Within r2SCAN ΔSCF on r2SCAN+rVV10 geometries, a Cl atom (bonded to Ga of the surface) of reacted SiHCl3 (split into Cl2HSi (on Ga and N) and Cl (on Ga)) on pristine GaN (10-10) facet (coverage 1.01 per nm²) (remark: its lab check passed, but had no case like this; other products may be lower) is found to have a binding energy E_b of the chlorine 2p3/2 level with respect to the vacuum level of the surface without adsorbates (calibrated to one measured line) of 203.50 eV. A Cl atom (in ClH2Si; bonded to Si, and to Al of the surface) of reacted SiH2Cl2 (split into ClH2Si (on Al and F) and Cl (on Al)) on F-covered AlN(0001) (3 F per 4 topmost Al) (coverage 1.00 per nm²) was studied in r2SCAN ΔSCF on r2SCAN+rVV10 geometries (remark: its lab check passed, but had no case like this; the slab has an unscreened polarization field; the slab's own field lowers the top's lines by roughly 0.55 eV against the substrate's; other products may be lower), where its binding energy E_b of the chlorine 2p3/2 level with respect to the vacuum level of the surface without adsorbates (calibrated to one measured line) equals 207.11 eV. Within r2SCAN ΔSCF on r2SCAN+rVV10 geometries, a Cl atom (in Cl2HSi; bonded to Si; one of 2 alike) of reacted SiH2Cl2 (split into Cl2H2OSi (with OH from the slab, with no bond to the surface) and H (on Ge)) on Ge(100)-(2×1), with one OH and one H on each dimer, and every OH on the same side of the row (coverage 0.78 per nm²) (remark: its lab check passed, but had no case like this; other products may be lower) is found to have a binding energy E_b of the chlorine 2p3/2 level with respect to the vacuum level of the surface without adsorbates (calibrated to one measured line) of 204.91 eV. A Cl atom (bonded to Mo, and to Si and Co of the surface; one of 2 alike) of intact adsorbed MoCl5 on clean Si-Co-Si trilayer-terminated CoSi2(111) (coverage 0.91 per nm²) was studied in RPBE ΔSCF on r2SCAN+rVV10 geometries (remark: its lab check passed, but had no case like this; at best metastable, as a reacted form is lower), where its Cl 2p3/2 core-level binding energy relative to E_F (calibrated against one experimental peak) equals 198.81 eV.